Calculated properties

According to EAM (force field), Pt2NiCu9 in Cmmm ((001)-plane biaxial strain: +4.5%) has a strain energy Es of 14.37 meV atom⁻¹ and a half-trace of the in-plane stress tensor (compression negative) of 3.632 GPa.
According to r2SCAN+D3(BJ), C14H12O8S4 in P-1 (+3.6% uniaxial strain along [100], other dimensions held) has a strain energy Es of 1.250 meV atom⁻¹ and a tension-positive uniaxial stress of 0.937 GPa.
At the GGA-PBEsol level, K3SeO4F in I4/mcm (shear strain of +1.5% between the [100] and [001] directions) shows a strain energy Es of 0.283 meV atom⁻¹ and a shear stress of 0.346 GPa.
According to PET-OMat-S (machine-learned potential), BaNb2O6 in Pmma (-1.2% biaxial strain in the (001) plane) has a strain energy Es of 4.058 meV atom⁻¹ and a half-trace of the in-plane stress tensor (compression negative) of -3.741 GPa.
According to r²SCAN, MgZnCo4S8 in F-43m ((111)-plane biaxial strain: -1%) has a strain energy Es of 2.417 meV atom⁻¹ and a half-trace of the in-plane stress tensor (compression negative) of -2.280 GPa.
At the GGA-PBEsol level, Zr4Pd4In2BiSb in I-4 (+0.5% biaxial strain in the (001) plane) shows a strain energy Es of 0.612 meV atom⁻¹ and a half-trace of the in-plane stress tensor (compression negative) of 0.940 GPa.
According to MACE-MPA-0 (machine-learned potential), Mg3Sn3Se2Te4 in C2/m (+1% uniaxial strain parallel to [001]) has a strain energy Es of 0.386 meV atom⁻¹ and a tension-positive uniaxial stress of 0.437 GPa.
At the PET-OMat-S+D3(BJ) (machine-learned potential) level, La2SnBr2 in R-3m ((0001)-plane biaxial strain: -1%) shows a strain energy Es of 0.982 meV atom⁻¹ and a half-trace of the in-plane stress tensor (compression negative) of -0.466 GPa.
At the GGA-PBEsol level, Nb2Ru3Sn2 in R3m (shear strain of +0.75% between the [1-100] and [11-20] directions) shows a strain energy Es of 0.269 meV atom⁻¹ and a shear stress of 0.661 GPa.
According to PET-MAD-S 1.6 (machine-learned potential), AgH2OCl in Pmma ((001)-plane biaxial strain: +2%) has a strain energy Es of 1.011 meV atom⁻¹ and a half-trace of the in-plane stress tensor (compression negative) of 0.556 GPa.
According to PET-OMat-S (machine-learned potential), perovskite KZnF3 ((110)-plane biaxial strain: +2.4%) has a strain energy Es of 5.764 meV atom⁻¹ and a half-trace of the in-plane stress tensor (compression negative) of 2.652 GPa.
According to SevenNet-0 (machine-learned potential), Sr2Cu3O5 in Cmmm (+1.6% uniaxial strain along [100]) has a strain energy Es of 1.710 meV atom⁻¹ and a tension-positive uniaxial stress of 2.503 GPa.
At the PET-MAD-S 1.6 (machine-learned potential) level, Cd4Te3Se in P-43m (-1.6% biaxial strain in the (001) plane) shows a strain energy Es of 2.033 meV atom⁻¹ and a half-trace of the in-plane stress tensor (compression negative) of -0.594 GPa.
According to r²SCAN, Ba2SrWO6 in C2/m ((010)-plane biaxial strain: +1.5%) has a strain energy Es of 4.001 meV atom⁻¹ and a half-trace of the in-plane stress tensor (compression negative) of 2.824 GPa.
According to PET-OMAD-S (machine-learned potential), Nb3Ru in Cmcm ((001)-plane biaxial strain: +2%) has a strain energy Es of 10.02 meV atom⁻¹ and a half-trace of the in-plane stress tensor (compression negative) of 4.831 GPa.
At the MACE-MPA-0 (machine-learned potential) level, Cd6S2Se3Te in Cm ((001)-plane biaxial strain: +1.6%) shows a strain energy Es of 2.437 meV atom⁻¹ and a half-trace of the in-plane stress tensor (compression negative) of 0.809 GPa.
According to GGA-PBEsol, Pt2Sn3 in P21/m ((010)-plane biaxial strain: +1.5%) (remark: doubtful) has a strain energy Es of 3.733 meV atom⁻¹.
According to MACE-MPA-0 (machine-learned potential), Pd9NiAg2 in P4/mmm ((001)-plane biaxial strain: -1%) has a strain energy Es of 1.190 meV atom⁻¹ and a half-trace of the in-plane stress tensor (compression negative) of -1.270 GPa.
According to LDA, Bi3S4 in R-3m ((0001)-plane biaxial strain: -1.6%) (remark: doubtful) has a strain energy Es of 3.491 meV atom⁻¹.
According to MEAM (force field), 36H-SiC in P3m1 ((0001)-plane biaxial strain: -1.5%) has a strain energy Es of 8.406 meV atom⁻¹ and a half-trace of the in-plane stress tensor (compression negative) of -8.741 GPa.
At the MACE-MPA-0 (machine-learned potential) level, WRuCu in I4mm (+2% biaxial strain in the (110) plane, other dimensions held) shows a strain energy Es of 19.46 meV atom⁻¹ and a half-trace of the in-plane stress tensor (compression negative) of 10.54 GPa.
According to PET-OMat-S (machine-learned potential), SnInO4 in I-4m2 ((110)-plane biaxial strain: -2.4%) has a strain energy Es of 5.116 meV atom⁻¹ and a half-trace of the in-plane stress tensor (compression negative) of -2.159 GPa.
According to r2SCAN+D3(BJ), C8H7SbTe2 in P21 (-1.5% (001) biaxial strain, out-of-plane dimension fixed) has a strain energy Es of 1.070 meV atom⁻¹ and a half-trace of the in-plane stress tensor (compression negative) of -0.826 GPa.
At the MACE-MPA-0 (machine-learned potential) level, TaNO in C2/m (-0.8% biaxial strain in the (100) plane) shows a strain energy Es of 1.730 meV atom⁻¹ and a half-trace of the in-plane stress tensor (compression negative) of -2.492 GPa.